DFT results

At the a photodiode's simulation (drift-diffusion, with HSE06's gap and carriers and r2SCAN+rVV10's spectrum) level, PbBi2S4 (R-3m) (wavelength: 940, thickness: 800, diameter: 10, bias: 2.8, gap: HSE06, bands: hse06) shows a photodiode f$_{3dB}$ of 12.95 GHz, a QE at 940 nm of 57 %, a bandwidth-efficiency product of 7.36 GHz and a J$_{sat}$ of 15486.4 A/cm². At the a photodiode's simulation (drift-diffusion, with HSE06's gap and carriers and r2SCAN's spectrum) level, CsZnInAs2 (P21/c) shows a photodiode f$_{3dB}$ of 8.99 GHz, a bandwidth-efficiency product of 0.66 GHz, a J$_{sat}$ of 3775.5 A/cm² and a QE at 940 nm of 7 %. At the a photodiode's simulation (drift-diffusion, with HSE06's gap and carriers and r2SCAN+rVV10's spectrum) level, the rhodium iridium selenide RhIrSe$_{3}$ (R-3) (wavelength: 850, thickness: 800, diameter: 10, bias: 2.8, gap: HSE06, bands: hse06) shows a photodiode f$_{3dB}$ of 46.24 GHz, a QE at 850 nm of 100 %, a bandwidth-efficiency product of 46.24 GHz and a J$_{sat}$ of 15809.8 A/cm². According to a photodiode's simulation (drift-diffusion, with HSE06's gap and AMSET on r2SCAN's bands), Pd$_{3}$P$_{4}$S$_{2}$ (Pbca) (wavelength: 630, thickness: 500, diameter: 5, bias: 0, gap: HSE06, bands: semilocal) has a photodiode f$_{3dB}$ of 17.76 GHz, a QE at 630 nm of 99 %, a bandwidth-efficiency product of 17.50 GHz and a J$_{sat}$ of 3927.8 A/cm².